formula	symmetry	functional	remark	result
wurtz-stannite Ag2CdSiS4	-	r²SCAN+rVV10	-	flatness of the crystal's equilibrium form 1.39; mean specific surface energy of the Wulff polyhedron 0.487 J m-2
Hf3SnO8	P2, No. 3	G0W0 with the Bethe-Salpeter equation (from r²SCAN)	estimated for the indirect exciton, with the direct one at 5.58 eV	calculated optical band gap (G0W0-BSE) 5.44 eV